Simulation summary

Formula	System	Method	Remark	Result
Si(100)-(2×1), with one NH2 and one H on each dimer, and every NH2 on the same side of the row	recoil ejection of Si(NH2) from the surface, COM kick to Si(NH2) along the outward normal, E_recoil = 8.5 eV, 3 Si-Si bonds to slab, group's Si at depth 2.25 Å from topmost atom, A_cell = 1.18 nm², T = 0 K, one run	r2SCAN molecular dynamics	-	largest displacement in the slab (as the Si(NH2) comes clear) 1.05 Å
Ir_Pt point defect in suspended monolayer 1T-PtS2	-	HSE	a hybrid suits the metal reservoir poorly; not checked against measurements	formation energy when neutral (from fcc Ir and fcc Pt) 0.74 eV